{"formula": "freestanding (111)-oriented Hf0.5Zr0.5O2 thin film 8 cation layers thick, cut from the ferroelectric orthorhombic Pca2_1 phase", "case": "polar axis along c, alternating Hf and Zr planes, 4 H2O adsorbed per 45 Å² surface cell on each side", "xc": "r2SCAN+rVV10", "remark": "not checked against measurements", "effective co-ordination number of cation layer 7, counting inwards from the face with positive bound polarisation charge": 6.6, "effective co-ordination number of cation layer 8, counting inwards from the face with positive bound polarisation charge": 6.7}